Computed values

When the transfer of one chlorine atom from SiH2Cl2* to the surface, leaving SiH2Cl*, on Co/Si-terminated CoSi(100) at an initial coverage of 20.5 Co* per nm² (surface cell area 1.17 nm²) is calculated with harmonic transition-state theory on rev-vdW-DF2 (remark: this method missed its lab check on clean surfaces' barriers; the saddle is mainly another motion than the bond's breaking; further bonds break past the saddle), the log10 γ at 300 °C, γ = reaction probability per gas-surface collision is 0.0.
When the elementary step CH3OH* → CH2OH* + H* on CH2CHCH2-covered Rh(111) with 3.0 preadsorbed CH2CHCH2 per nm² (surface cell area 1.01 nm²) is calculated with harmonic transition-state theory on optB88-vdW//rev-vdW-DF2 (remark: the same calculation in rev-vdW-DF2 missed its lab check on clean surfaces' barriers; any barrier to entering the layer is left out), the decadic logarithm of the reactive sticking coefficient at 300 °C in the absence of blocking by the layer is -5.0.
When the reaction Ru(C6H6)(chd)* → Ru(cyclo[CCHCHCHCHCH])(chd)* + H* on Ru(0001) precovered with 7.5 O per nm² (1.59 nm² cell, chd: 1,3-cyclohexadiene) is calculated with harmonic transition-state theory on rev-vdW-DF2 (remark: this method missed its lab check on clean surfaces' barriers; the barrier may be too high, as the path starts above the reactants' lowest state; any barrier to entering the layer is left out; may be too fast, as any rise to the separated fragments isn't counted), the decadic logarithm of the reactive sticking coefficient at 300 °C in the absence of blocking by the layer is -0.1.
We ran harmonic transition-state theory on RPBE//rev-vdW-DF2 on the splitting of adsorbed O2 into 2 adsorbed oxygen atoms on the iridium (111) surface carrying 2.9 PF3 species per square nanometer (surface cell area 1.03 nm²) (remark: any barrier to entering the layer is left out) and found that its decadic logarithm of the reactive sticking coefficient at 300 °C in the absence of blocking by the layer is 0.0.
When the reaction AlH3(N(CH3)3)* → AlH2(N(CH3)3)* + H* on Al-terminated θ-CuAl2(001) precovered with 21.9 Cu per nm² (1.46 nm² cell) is calculated with harmonic transition-state theory on rev-vdW-DF2 (remark: this method missed its lab check on clean surfaces' barriers; the layer has a lower arrangement that the search missed; the barrier may be far too high, as the path may not begin at the reactant's lowest pose; the surface itself rearranges; counts from the reactant's rearranged layer; the top may be too high, as its layer is in a higher form than the reactant's; the layer is metastable; may be too fast, as any rise to the separated fragments isn't counted), the log10 γ at 300 °C, γ = reaction probability per gas-surface collision is 0.0.
We ran harmonic transition-state theory on rev-vdW-DF2 on MoCl5(ads) → MoCl4(ads) + Cl(ads) on Mo(110) at a Si precoverage of 10.7 nm⁻² (surface cell area 1.12 nm²) (remark: this method missed its lab check on clean surfaces' barriers; no saddle, as the path falls straight to the products; may be too fast, as any rise to the separated fragments isn't counted) and found that its log10 γ at 300 °C, γ = reaction probability per gas-surface collision is 0.0.
When MoF6(ads) → MoF5(ads) + F(ads) on tetragonal MoSi2(112) (Si termination, F precoverage 9.7 nm⁻²) (surface cell area 1.24 nm²) is calculated with harmonic transition-state theory on optB88-vdW//rev-vdW-DF2 (remark: the same calculation in rev-vdW-DF2 missed its lab check on clean surfaces' barriers; the barrier may be too high, as the path starts above the reactants' lowest state; the surface itself rearranges; the layer rearranges into a higher form than its reference, and a lower one may exist; may include a further rebuilding of the surface; any barrier to entering the layer is left out), the decadic logarithm of the reactive sticking coefficient at 300 °C in the absence of blocking by the layer is 0.0.
When the reaction H2O* → OH* + H* on Al-terminated RuAl(100) precovered with 20.5 O per nm² (1.07 nm² cell) is calculated with harmonic transition-state theory on RPBE//rev-vdW-DF2 (remark: the layer has a lower arrangement that the search missed; the barrier may be too high, as the path starts above the reactants' lowest state; the surface itself rearranges; the layer rearranges into a higher form than its reference, and a lower one may exist; may include a further rebuilding of the surface), the decadic logarithm of the reactive sticking coefficient at 300 °C in the absence of blocking by the layer is -16.0.